We ran AM05 on SiGe3 (space group P-6m2) (uniaxial strain ε = -1% along [1-100]) and found that its elastic strain energy is 0.968 meV/atom and its uniaxial normal stress (compression negative) is -1.371 GPa.

When PrN (space group Fm-3m) (biaxially strained by +0.5% in the (001) plane) is calculated with SevenNet-0 (machine-learned potential), the elastic strain energy is 0.657 meV/atom and the average in-plane stress (tensile positive) is 1.169 GPa.

When MoWO4 (space group P-6m2) (biaxially strained by -2% in the (0001) plane) is calculated with PBE+D3(BJ) (remark: doubtful), the elastic strain energy is 20.81 meV/atom.

When Ga2Al2As3Bi (space group Pm) (biaxially strained by +1.5% in the (001) plane) is calculated with GFN1-xTB (tight binding), the elastic strain energy is 3.191 meV/atom and the average in-plane stress (tensile positive) is 1.245 GPa.

When Sn3Si7 (space group R3m) ((0001) biaxial strain, ε∥ = -2.4%, ε⊥ = 0) is calculated with PBEsol, the elastic strain energy is 15.46 meV/atom and the average in-plane stress (tensile positive) is -4.461 GPa.

When cubic CsPbBr3 (space group Pm-3m) (+3% shear strain between [110] and [001]) is calculated with CHGNet 0.3.0+D3(BJ) (machine-learned potential), the elastic strain energy is 0.111 meV/atom and the τ_shear is 0.031 GPa.

We ran MACE-MPA-0 (machine-learned potential) on SnCuNi2 (space group Ama2) (biaxially strained by -0.5% in the (001) plane) and found that its elastic strain energy is 0.490 meV/atom and its average in-plane stress (tensile positive) is -1.179 GPa.

When Ni4Si3Ge (space group Pm) (biaxially strained by -1.5% in the (010) plane) is calculated with GFN1-xTB (tight binding) (remark: doubtful: it relaxed to a cell whose proportions differ from the given one's by over 8%), the elastic strain energy is 2.445 meV/atom and the average in-plane stress (tensile positive) is -1.752 GPa.